With PBE0-D3(BJ)//ωB97X-D3(BJ), we obtain for gaseous RuH(CO)3 (name: tricarbonylhydridoruthenium) (remark: not checked against measurements) a vertical IP of 9.03 eV, a first adiabatic ionization energy of 7.35 eV, a VEA of 1.78 eV, an adiabatic electron affinity E<sub>ea</sub> of 2.20 eV and an E(neutral) − E(anion) at the anion's equilibrium geometry of 3.07 eV.